With vdW-DF-C09, we obtain for the (1 1 0) surface plane of FeCoPdNi intermetallic (space group P4mm) (slab thickness = 3.6 Å) an E_vac − EF of 4.63 eV.
Calculations on the (110) surface of BaIrIn2 (space group Cmcm) (8.2 Å film) with r2SCAN yield an E_vac − EF of 3.79 eV.
With PBEsol, we obtain for a thin (110)-oriented layer of FeCoAl2 intermetallic (roughly 8 angstroms thick) an E_vac − EF of 4.84 eV.
Calculations on the (110) surface of RuPtNi2 (space group P4/mmm) (11.2 Å film) with HSE06 yield an E_vac − EF of 5.02 eV.
With HSE06, we obtain for a thin (001)-oriented layer of Ba3Pd3Cu intermetallic (slab thickness of about 15 Å, surface indexed in the ordered cell) an E_vac − EF of 2.42 eV.
With r2SCAN, we obtain for As replacing Te (As_Te) (next to 2 Mn and 1 Ti) in a sheet of titanium manganese telluride (Ti2MnTe6) (1 in every 18 substituted) an E_vac − EF of 5.00 eV.
With LDA, we obtain for ordered Ni2Ge0.5Si0.5(1 0 0) (space group Pmn21) (slab thickness = 3.7 Å) an E_vac − EF of 4.86 eV.
With r2SCAN, we obtain for the (10-11) surface plane of Y3Pd3Ag2 intermetallic (space group P63/mcm) (slab thickness = 4.4 Å) an E_vac − EF of 3.02 eV.
With r2SCAN+SOC, we obtain for alpha-VIr(1 0 0) (space group Cmmm) (slab thickness = 8.6 Å) an E_vac − EF of 4.63 eV.
With vdW-DF-cx, we obtain for the (0 1 0) surface plane of FeCo6Ga3 intermetallic (space group P21/m) (slab thickness = 8.0 Å) an E_vac − EF of 4.75 eV.
Calculations on hexagonal ZrO(10-10) (slab thickness = 12.1 Å) with v2-sregTM yield an E_vac − EF of 3.72 eV.
Calculations on a thin (111)-oriented layer of ThPb3 intermetallic (about 11 Å thick, with bismuth in place of the outermost lead) with PBEsol yield an E_vac − EF of 3.98 eV.